r²SCAN+rVV10 predicts that chalcopyrite LiInTe2 (I-42d) (remark: without LO-TO splitting) has a highest phonon wavenumber at q = 0 (without LO–TO splitting) of 332 cm⁻¹.
DFT (r2SCAN) predicts that tetragonal BiSr4SbO (I4mm) (remark: without LO-TO splitting) has a highest phonon wavenumber at q = 0 (without LO–TO splitting) of 283 cm⁻¹.
DFT (r2SCAN) gives Hf3H2F10 (P-1) (remark: without LO-TO splitting) a highest phonon wavenumber at q = 0 (without LO–TO splitting) of 1548 cm⁻¹.
DFT (r2SCAN) predicts that rhombohedral BaGeF6 (barium fluorogermanate) (R-3m) (remark: without LO-TO splitting) has a highest phonon wavenumber at q = 0 (without LO–TO splitting) of 627 cm⁻¹.
DFT (r2SCAN) gives tetragonal LaSbO2Se (I4mm) (remark: without LO-TO splitting) a highest phonon wavenumber at q = 0 (without LO–TO splitting) of 426 cm⁻¹.
r²SCAN+rVV10 gives tetragonal Hg2GeSe4 (I-4) (remark: without LO-TO splitting) a highest phonon wavenumber at q = 0 (without LO–TO splitting) of 279 cm⁻¹.
DFT (r2SCAN) gives monoclinic Be4MgS5 (P21) (remark: without LO-TO splitting) a highest phonon wavenumber at q = 0 (without LO–TO splitting) of 603 cm⁻¹.
hybrid DFT (HSE06) gives rhombohedral ScTlO2 (R-3m) (remark: without LO-TO splitting) a highest phonon wavenumber at q = 0 (without LO–TO splitting) of 522 cm⁻¹.